Simulation summary

## ZnInGaO4 (#160), F_O center, orientationally averaged, ordered configuration, Ga1Zn3-coordinated O site, defect charge +1, 1×10²⁰ defects per cm³, scattering by free carriers not included
r2SCAN + T-matrix and Boltzmann transport results
remark: this method missed its lab check on dopants that give free carriers; the defect's scattering is probably a little low; the real, disordered material conducts heat much less well
lattice thermal conductivity (LTC) at T = 200 K: 35.3 W/(m K)
lattice thermal conductivity (LTC) at T = 400 K: 15.5 W/(m K)
lattice thermal conductivity (LTC) at T = 600 K: 10.1 W/(m K)

## 3C-SiC, In_Si center, q = -1, n_def = 1 × 10²⁰ cm⁻³, no scattering by free carriers
HSE06 (partly with r2SCAN force constants) + T-matrix and Boltzmann transport results
remark: the same calculation in r2SCAN missed its lab check on dopants that give free carriers; the defect's scattering is probably a little low; may not be converged in the phonon mesh; from a small supercell, whose images affect the defect strongly
lattice thermal conductivity (LTC) at T = 200 K: 278 W/(m K)
lattice thermal conductivity (LTC) at T = 400 K: 175 W/(m K)
lattice thermal conductivity (LTC) at T = 600 K: 128 W/(m K)

## wurtzite AlN (#186), Se_N center, charge state -1, free-carrier scattering neglected, defect concentration 1 × 10²⁰ cm⁻³, directionally averaged
r2SCAN + T-matrix and Boltzmann transport results
remark: this method missed its lab check on dopants that give free carriers; the defect's scattering is probably a little low
lattice thermal conductivity (LTC) at T = 200 K: 165 W/(m K)
lattice thermal conductivity (LTC) at T = 400 K: 92.3 W/(m K)
lattice thermal conductivity (LTC) at T = 600 K: 68.3 W/(m K)

## C (#227), Cu_i center, q = +1, n_def = 1 × 10²⁰ cm⁻³, no scattering by free carriers
HSE06 (partly with r2SCAN force constants) + T-matrix and Boltzmann transport results
remark: the same calculation in r2SCAN missed its lab check on dopants that give free carriers; may not be converged in the phonon mesh; from a small supercell, whose images affect the defect strongly
lattice thermal conductivity (LTC) at T = 200 K: 272 W/(m K)
lattice thermal conductivity (LTC) at T = 400 K: 313 W/(m K)
lattice thermal conductivity (LTC) at T = 600 K: 317 W/(m K)

## alpha-Al2O3 (#167), Cl_O center, charge state +1, free-carrier scattering neglected, defect concentration 1 × 10²⁰ cm⁻³, directionally averaged
HSE06 (partly with r2SCAN force constants) + T-matrix and Boltzmann transport results
remark: the same calculation in r2SCAN missed its lab check on dopants that give free carriers; the defect's scattering is probably a little low
lattice thermal conductivity (LTC) at T = 200 K: 57.0 W/(m K)
lattice thermal conductivity (LTC) at T = 400 K: 23.1 W/(m K)
lattice thermal conductivity (LTC) at T = 600 K: 15.2 W/(m K)